When an O atom (bonded to H and Si, and to Ru of the surface) of intact adsorbed SiMe3(OH) on bare Ru(0001) (coverage 0.99 per nm²) is calculated with r2SCAN+rVV10, the bond length O-H is 0.97 Å, the bond length O-Si is 1.70 Å, the bond length O-Ru (to the surface) is 2.22 Å and the height above the adsorbate-free surface's top heavy atom is 2.2 Å.

When the reaction C3H9Si* + H2 → C3H10Si + H* at a full inhibitor layer of (diethylamino)trimethylsilane (bound by SiMe3(NEt2) + H* → SiC3H9* + C4H11N; 2.8 per nm²) on amorphous SiO2 with 4.1 OH per nm² (1.45 nm² cell, gas at 10 Pa) is calculated with transition-state theory on HSE06-D3(BJ)//r2SCAN+rVV10 (remark: r2SCAN+rVV10 missed its lab check on layers' densities and losses; one patch of a glass that a learned potential made; the slab has a lower form), the Arrhenius activation energy of the reaction from the adsorbed state (250 °C) is 2.46 eV, the log10 of the rate constant of the reaction from the adsorbed state in s⁻¹ (250 °C) is -14.7, the log10 of the reverse rate constant in s⁻¹ (250 °C) is -3.8, the log10 of the rate constant of desorption of the gaseous product in s⁻¹ (250 °C) is 12.7 and the log10 of the reaction probability per collision (250 °C) is -26.3.

We ran HSE06 on r2SCAN geometries on an O atom (bonded to 2 In and 1 Zn at 1.93 to 2.10 Å) in a-InGaZnO₄ (cooling rate 3 K/ps) (non-defective cell, melt-quench realization 3) (remark: such values missed their lab check; a learned potential made the glass) and found that its quadrupole coupling C_Q of ¹⁷O is 4.57 MHz.

We ran LDA on t-phase HfO₂ (P42/nmc) with 12.5% Gd (cation-site basis) and 3.12% compensating O vacancies (O-site basis) (epitaxially strained to the (001) plane of the polar phase at 0% biaxial strain, in its own lowest-energy orientation, single Hf₂₈Gd₄O₆₂ SQS) (remark: the same calculation in r2SCAN+rVV10 missed its lab check; the tetragonal cell is distorted, and is tetragonal only on average) and found that its mean static permittivity (at fixed strain) is 26.6, its static permittivity normal to the film (at fixed strain, with its fourfold axis in the film's plane) is 29.8, its lowest principal static permittivity (at fixed strain) is 22.0, its middle principal static permittivity (at fixed strain) is 27.2 and its highest principal static permittivity (at fixed strain) is 30.5.

When BHF₂ adsorbed on the Mo(110) surface is calculated with optB88-vdW//rev-vdW-DF2 (remark: the same calculation in rev-vdW-DF2 missed its lab check), the adsorption energy (negative if bound) is -1.12 eV and the formation energy (against HF(g), BH3(g) and H2(g)) is -4.12 eV.

When gaseous NHF2 (name: difluoroamine) is calculated with ωB97M-V//ωB97X-D3(BJ), the vertical ionization energy is 12.23 eV.

When the reaction AsH3(g) → AsH2* + H* (dissociative adsorption) at the two atoms of one dimer (bare Si and bare Si) on otherwise chlorine-covered silicon (001)-(2×1) surface (periodic surface cell, 2.36 nm²) is calculated with transition-state theory on RPBE//r2SCAN+rVV10 (remark: r2SCAN+rVV10 missed its lab check on barriers), the log10 of the rate of crossing the barrier in s⁻¹ (from the gas at 1 Torr, per free site, 600 °C) is 2.0, the log10 of the rate of crossing the barrier in s⁻¹ (from the gas at 1 Torr, per free site, 800 °C) is 2.1, the log10 of the rate of crossing the barrier in s⁻¹ (from the gas at 1 Torr, per free site, 1000 °C) is 2.2, the log10 of the rate constant of crossing the barrier in s⁻¹ (from the adsorbed state, 400 °C) is 9.4, the log10 of the rate constant of crossing the barrier in s⁻¹ (from the adsorbed state, 600 °C) is 10.2 and the log10 of the rate constant of crossing the barrier in s⁻¹ (from the adsorbed state, 800 °C) is 10.7.

We ran PBEsol (partly with r2SCAN force constants) + T-matrix and Boltzmann transport on Na at the Hf position in monoclinic HfO₂ (defect charge -3, conc. 1E20 cm-3, w/o free-carrier scattering, directional avg.) (remark: the same calculation in r2SCAN missed its lab check on dopants that give free carriers; the defect's scattering is probably a little low; the host's anharmonic force constants fit less well than usual) and found that its lattice thermal conductivity at 300 K (free paths limited by boundaries to 20 nm) is 4.46 W/(m K), its lattice thermal conductivity at 300 K (free paths limited by boundaries to 100 nm) is 6.60 W/(m K) and its lattice thermal conductivity at 300 K (free paths limited by boundaries to 1000 nm) is 9.07 W/(m K).

We ran ωB97X-D3(BJ) on gaseous SiClBr (name: bromochlorosilylene) and found that its harmonic wavenumber (mode 1 of 3 in ascending order) is 167 cm-1, its harmonic wavenumber (mode 2 of 3 in ascending order) is 426 cm-1 and its harmonic wavenumber (mode 3 of 3 in ascending order) is 532 cm-1.

We ran harmonic transition-state theory on r2SCAN+rVV10//rev-vdW-DF2 on the dissociation step Mo(HCl)(NH₂)Cl(ad) → Mo(NH₂)Cl(ad) + HCl(ad) on β-Mo₂N(001) with mixed Mo/N termination (remark: the same calculation in rev-vdW-DF2 missed its lab check on barriers; the program warned about an electronic state; only an estimate, as no saddle converged) and found that its log10 of the backward rate constant in s⁻¹ (300 °C, per site at unit coverages) is 11.3.

We ran ωB97M-V/SMD//B3LYP-D4 with no outer waters on the aqueous equilibrium [Cd(H2O)7]²⁺ + C3H3N2⁻ ⇌ [Cd(C3H4N2)(OH)(H2O)4]⁺ + 2 H2O (ligand, in any protonation state: imidazole) (remark: this method missed its lab check; the method's mean absolute error on like measurements is 8.1 log units) and found that its log10 of the binding constant at 25 °C is 11.5 and its standard Gibbs energy of reaction at 25 °C is -65.9 kJ/mol.

We ran HSE06 on Au at the Ga position in wurtzite GaN (P6₃mc) (lowest-energy configuration for each charge state) (remark: a doubtful electronic state; it may have changed its form; not checked against measurements) and found that its change in formation energy at -2% biaxial strain in the (001) plane (charge -1, Fermi level at the valence band top) is 128 meV.

When the gas-phase dissociative ionization e⁻ + As(NMe2)3 → As(NMe2)2 + NMe2⁺ + 2 e⁻ is calculated with B2GP-PLYP-D3(BJ)//ωB97X-D3(BJ) (remark: not checked against measurements; a ground state's spin is unsure; the ion is taken intact, though it has a lower isomer), the thermochemical threshold energy at 0 K is 11.26 eV.

We ran r2SCAN+rVV10//rev-vdW-DF2 on CH₃C(CH₂)CH₃ surface species on an MoSi₂(112) slab (tetragonal, Si-terminated) (remark: the same calculation in rev-vdW-DF2 missed its lab check on binding energies) and found that its harmonic free energy of adsorption at 10 Pa (200 °C) is 0.03 eV, its harmonic free energy of adsorption at 10 Pa (300 °C) is 0.31 eV and its harmonic free energy of adsorption at 10 Pa (400 °C) is 0.59 eV.

When Te_N at the (0001) I2 stacking fault in aluminum nitride AlN (P6₃mc) (defect charge of +1) is calculated with PBEsol on r2SCAN geometries (remark: not checked against measurements), the segregation energy (on the site nearest the fault plane, negative if bound, from the side of the polar fault on which the guest's energy is lower) is -0.121 eV.

We ran RPBE//r2SCAN+rVV10 on the reaction C4H9S* → C4H9* + S* at a full inhibitor layer of butanethiol (bound by BuSH → C4H9S* + ½ H2; 5.6 per nm²) on clean TiN(100) surface (simulation cell cross-section 1.78 nm²) (remark: r2SCAN+rVV10 missed its lab check on layers' densities and losses) and found that its activation barrier is 2.90 eV.

When free-standing ZrO₂(111) (cubic P4̄3m parent phase, thickness of 4 cation layers) (no adsorbates, symmetry imposed) is calculated with one-shot HSE06 on r2SCAN+rVV10 orbitals and geometries (remark: not checked against measurements), the energy of the crystal that it was cut from relative to the bulk monoclinic (P21/c) phase is 126.6 meV per cation.

When NH2 adsorbed on Rh(111) precovered with 1.9 acac per nm² (1.57 nm² cell, acac: acetylacetonate) is calculated with rev-vdW-DF2, the shortest bond from adsorbate N to surface Rh is 2.06 Å and the N-H bond length within the adsorbate is 1.03 Å.